formula & case & theory & remark & principal ²⁷Al hyperfine value (smallest in size) [MHz] & principal ²⁷Al hyperfine value (middle in size) [MHz] & principal ²⁷Al hyperfine value (largest in size) [MHz] \\
\hline
2H-AlN & hafnium-beryllium pair (HfAl–BeAl), charge -1, spin 1/2, about C1 symmetry, nucleus: Al with 4 N at 1.88 to 1.92 Å, 3.0 Å from the atom with the most spin & hybrid DFT (HSE06) & the isotropic part lacks core polarization & -3.59 & -3.62 & 15.3 \\
corundum (Al2O3) & interstitial ruthenium (Ru_{i}), charge +1, spin 1/2, about Ci symmetry, nucleus: Al with 6 O at 1.81 to 2.13 Å and 1 Ru at 2.24 Å, 2.24 Å from the atom with the most spin, mean of 2 alike & hybrid DFT (HSE06) & the isotropic part lacks core polarization & -12.2 & -15.2 & -15.3 \\